DFT results

formula & case & method & remark & net Bader charge on the Al atom [e] & total Bader charge on the ligands [e] & outward displacement Δz of the aluminum atom [angstrom] & shortest bond distance from the Al atom to the surface [angstrom] & number of surface bonds retained by the Al atom \\
\hline
a-Al2O3 with an areal fluorine density of 7.2×10¹⁴ cm⁻² & top Al atom (originally bonded to 2 O and 2 F) carrying 2 Me2amd (the surface has 2 F fewer; Me2amd = N,N'-dimethylacetamidinate), 1.11 nm² cell & r²SCAN+rVV10 & crowded by its periodic images; one patch of a glass that a learned potential made; the surface is metastable, as it has a lower form & 2.56 & -1.62 & 0.71 & 1.84 & 2 \\